Calculated properties

compound, case, functional, "work function change upon adsorption, ΔΦ [eV]", ω_max of the adsorbate (harmonic) [cm⁻¹]
AlCl3 adsorbed on Al-terminated γ-TiAl(110) precovered with 17.5 Al per nm², periodic surface cell of 1.37 square nanometres, rev-vdW-DF2, 0.51, 509